Ag$_2$SnCl$_6$ (silver tin chloride) (space group R$\bar{3}$) by r2SCAN+D3(BJ) → theoretical smallest valence-to-conduction band gap at the same k-point 2.310 eV
Li3VTe4 (space group P-43m) by HSE06 → m$_e$* 1.93 m0